Calculated properties

| crystal | case | functional | remark | energy of the activated complex relative to the reactant in the gas phase [eV] |
|---|---|---|---|---|
| the reaction Ru(cymene)(chd)* → Ru(chd)* + cymene* on Ru(10-15) precovered with 0.6 cymene per nm² | 1.69 nm² cell, chd: 1,3-cyclohexadiene, cymene: p-cymene | RPBE//rev-vdW-DF2 | the barrier may be far too high, as the path may not begin at the reactant's lowest pose; the search may have missed a lower arrangement of the layer | 0.04 |
| the reaction Rh(EtCp)(cod)* → Rh(EtCp)* + cod* on Rh(211) precovered with 1.1 (EtCp) per nm² | 1.78 nm² cell, cod: 1,5-cyclooctadiene | RPBE//rev-vdW-DF2 | DFT didn't follow the whole path | 1.49 |
| the reaction MoBr4* → MoBr3* + Br* on Mo(110) precovered with 10.7 H per nm² | 1.12 nm² cell | rev-vdW-DF2 | this method missed its lab check on clean surfaces' barriers; any barrier to entering the layer is left out | -4.37 |